{"formula": "β′-NbRu", "case": "at a pressure of 3 GPa", "xc": "PBEsol", "lowest zone-center optical phonon frequency (negative if imaginary) [cm⁻¹]": 142.5}
{"formula": "trigonal GaBP2", "sg": "P3m1", "case": "+1% isotropic strain within the (0001) plane", "xc": "LDA", "lowest zone-center optical phonon frequency (negative if imaginary) [cm⁻¹]": 118.9}
{"formula": "MnTiAsBi", "sg": "P3m1", "xc": "MACE-MPA-0 (machine-learned potential)", "lowest zone-center optical phonon frequency (negative if imaginary) [cm⁻¹]": 105.2}
{"formula": "Ga2CS", "sg": "R3m", "xc": "LDA", "lowest zone-center optical phonon frequency (negative if imaginary) [cm⁻¹]": 99.78}
{"formula": "tetragonal NiCuAl2", "sg": "P4/mmm", "case": "+2% axial strain in the [001] direction", "xc": "PBEsol", "lowest zone-center optical phonon frequency (negative if imaginary) [cm⁻¹]": 148.8}
{"formula": "monoclinic indium(II) selenide", "sg": "C2/m", "case": "at a pressure of 1 GPa", "xc": "r2SCAN+rVV10", "lowest zone-center optical phonon frequency (negative if imaginary) [cm⁻¹]": 56.68}
{"formula": "rhombohedral Cd5S2SeTe2", "sg": "R3m", "case": "-1.5% axial strain in the [0001] direction", "xc": "PET-MAD-S 1.6 (machine-learned potential)", "lowest zone-center optical phonon frequency (negative if imaginary) [cm⁻¹]": 18.76}
{"formula": "2H-gallium(III) antimonide", "case": "applied [1-100]–[11-20] shear of +3.38%", "xc": "r2SCAN+D3(BJ)", "lowest zone-center optical phonon frequency (negative if imaginary) [cm⁻¹]": 39.75}
{"formula": "orthorhombic RbTiSSe", "sg": "Pmm2", "xc": "SevenNet-0 (machine-learned potential)", "lowest zone-center optical phonon frequency (negative if imaginary) [cm⁻¹]": 55.32}
{"formula": "cubic InPt2", "sg": "Fd-3m", "xc": "PBE", "lowest zone-center optical phonon frequency (negative if imaginary) [cm⁻¹]": -65.44}
{"formula": "alpha-dilithium oxide", "case": "+3.6% equibiaxial strain in (110), other strain components zero", "xc": "r2SCAN", "remark": "doubtful", "lowest zone-center optical phonon frequency (negative if imaginary) [cm⁻¹]": 369.7}
{"formula": "monoclinic RhPt2Pd2Au3", "sg": "P2/m", "xc": "PET-OMat-S (machine-learned potential)", "lowest zone-center optical phonon frequency (negative if imaginary) [cm⁻¹]": 48.09}